Calculations on substitutional oxygen on the phosphorus site (OP) in indium phosphide (charge 0, spin 1/2, about Td symmetry, nucleus: O with 4 In at 2.30 to 2.32 Å, part of the defect and with the most spin) with r2SCAN on HSE06 geometries yield a quadrupole coupling eQVzz/h of ¹⁷O of 0.00 MHz and a net spin on the atom (in its Voronoi cell) of 0.091 electrons.

Calculations on single Ag atom on freestanding pristine monolayer 1T-ZrS₂ with rev-vdW-DF2 on r2SCAN+rVV10 geometries (remark: the same calculation in r2SCAN+rVV10 missed its lab check) yield a binding energy (at its deepest site, against the free atom, positive if bound) of 1.49 eV.

Calculations on γ-titanium monohydride [P4₂/mmc] with rev-vdW-DF2 yield a shortest H-H distance of 2.289 Å, a shortest H-Ti distance of 1.861 Å and a shortest Ti-Ti distance of 2.935 Å.

With r2SCAN+rVV10 with PBEsol's Born charges and ε∞, we obtain for TiO₂ in the rutile structure with Al on 2 of the Ti sites and 1 O site left vacant in 16 formula units ((100) film with in-plane lattice fixed to RuO₂, most favorable arrangement found, P1 symmetry, in the ideal rutile frame, one domain, fixed-cell response at 0 K) (remark: this method missed its lab check; the rutile cell can't hold a distortion that may lower it; the cell is polar, so this may be a frozen ferroelectric's response; undoped rutile TiO2 comes out much too soft) a lowest principal static permittivity of 56.9, a middle principal static permittivity of 78.1 and a highest principal static permittivity of 89.2.

With ωB97M-V/C-PCM//B3LYP-D4, we obtain for acid hydrolysis of the Si–N bond in the silicon nitride cluster model Si(NHSiH₃)F₂-NHSiH₃ by H₃O⁺ in aqueous solution (plus 3 explicit H2O, etchant conc. 1 M, proceeding associatively) (remark: this method missed its lab check; the change with temperature is unreliable; ωB97M-V's Si-N barriers are far below those from measured etch rates) a log10 of the Eyring rate per bond in s⁻¹ (80 °C, 1 mol/L of etchant) of 3.5 and a log10 of the Eyring rate per bond in s⁻¹ (160 °C, 1 mol/L of etchant) of 3.6.

Calculations on the gas-phase reaction CH3NCCH2 → CH2CN + CH3 with ωB97M-V//PBE0-D3(BJ) yield a reaction enthalpy at 298 K of 228.2 kJ/mol.

Calculations on the reaction H(g) → H(surface) on bare Pt(111) following hydrogen adsorption, 15.0 × 10¹⁴ cm⁻² H added (periodic surface cell, 0.80 nm² in area) with rev-vdW-DF2//r2SCAN+rVV10 (remark: r2SCAN+rVV10 missed its lab check; a rebuilt layer, which a real surface needn't reach; r2SCAN+rVV10's magnetism here may be an artefact) yield a mean reaction energy (from zero up to this coverage) of -2.82 eV.

With r2SCAN+rVV10, we obtain for layered hexagonal GaN alloyed with Ca and Si (16.7% and 16.7% of the cation sublattice, respectively), flat layers imposed (stress-free, Ga₃₂Ca₈Si₈N₄₈ SQS supercell, one configuration) an effective coordination number of Ga of 3.6, a mean bond length of Ga of 1.958 Å, an effective coordination number of Ca of 4.7, a mean bond length of Ca of 2.277 Å, an effective coordination number of Si of 3.7 and a mean bond length of Si of 1.781 Å.

Calculations on the band of the bend of CH bonded to two C and Hf (mixed with the C-C stretch of CH bonded to two C and Hf; the highest in wavenumber of 6 such; 2 modes per cell) at the reacting site after the step Si-H* + HfCp(NMe2)3 → Si-Hf(C5H5)(NMe2)2* + HNMe2 on Si(100)-(2×1), with one H on each dimer atom (1.2 nm² cell) with r2SCAN+rVV10 (remark: the product may have lower forms) yield a harmonic wavenumber of the band's lowest mode of 1459 cm-1 and a harmonic wavenumber of the band's highest mode of 1464 cm-1.

Calculations on the HF₂⁻-induced splitting of the Si–N bond of the water-solvated silicon nitride cluster Si(NHSiH₃)(OH)₂-NHSiH₃ (plus 3 explicit H2O, etchant conc. 1 M, proceeding associatively) with ωB97M-V/C-PCM//B3LYP-D4 (remark: this method missed its lab check; ωB97M-V's Si-N barriers are far below those from measured etch rates) yield a Gibbs energy barrier at 25 °C (largest rise from the reactants or any minimum reached first) of 62.8 kJ/mol and a log10 of the Eyring rate per bond in s⁻¹ (25 °C, 1 mol/L of etchant) of 1.8.

Calculations on CH₃OH(ads) → CH₃O(ads) + H(ads) on the Ru(101̄1) surface with harmonic transition-state theory on RPBE//rev-vdW-DF2 yield a log10 of the forward rate constant in s⁻¹ (200 °C) of 7.0, a log10 of the forward rate constant in s⁻¹ (300 °C) of 8.0, a log10 of the forward rate constant in s⁻¹ (400 °C) of 8.7, a log10 of the backward rate constant in s⁻¹ (300 °C, per site at unit coverages) of 1.7 and a log10 of the reaction probability per collision from the gas (300 °C) of -6.5.

Calculations on the ilmenite modification of LaGaO₃ (unstressed R3̄ structure) with r2SCAN+rVV10 (remark: not checked against measurements; the ilmenite-type cell is probably only metastable; the ilmenite-type cell's phonons weren't tested) yield a shortest lattice constant of 5.453 Å, a middle lattice constant of 5.453 Å, a longest lattice constant of 15.195 Å, a volume per formula unit of 65.23 Å³ and a largest displacement from an ideal site of 0.20 Å.

With PBE0-D3(BJ)//ωB97X-D3(BJ), we obtain for the gas-phase dissociative ionization e⁻ + GeMe3(OCH2CF3) → GeMe2(OCH2CF3) + CH3⁺ + 2 e⁻ (remark: not checked against measurements) a thermochemical threshold energy at 0 K of 13.32 eV.

With PBEsol ΔSCF on r2SCAN geometries, we obtain for an O atom (bonded to 1 Al at 1.83 Å and 2 W at 2.02 to 2.08 Å; 1.5 Å into the amorphous Al2O3 from the electrode's outer plane) in a stack of a-Al₂O₃ with W(110) top and bottom electrodes (remark: atoms' shifts narrowly missed their lab check; one small model of the interface; the stack has a lower, rebuilt form; the shift's zero is unsure by a few tenths of an eV) a core-level O 1s binding-energy shift (relative to the mean line 3 to 5.5 Å from the metal in the amorphous Al2O3) of -1.17 eV, an initial-state part of the O 1s shift (relative to the mean line 3 to 5.5 Å from the metal in the amorphous Al2O3) of 0.39 eV and a final-state (screening) part of the O 1s shift (relative to the mean line 3 to 5.5 Å from the metal in the amorphous Al2O3) of -1.56 eV.

Calculations on fcc Cu(100) with 3.9 × 10¹⁴ O atoms/cm², randomly deposited and annealed (averaged over 2 independent structures, in-plane cell area 102 Å²) with r2SCAN (remark: not checked against measurements; the samples are probably one ordered structure) yield a fraction of reflected electrons that keep their in-plane wavevector of 0.29 and a fraction of electrons reflected into another band of 0.00.

Calculations on the gas-phase dissociative ionization e⁻ + GeCl2(NHMe2) → GeCl2⁺ + HNMe2 + 2 e⁻ with ωB97M-V//ωB97X-D3(BJ) (remark: not checked against measurements) yield a thermochemical threshold energy at 0 K of 11.27 eV.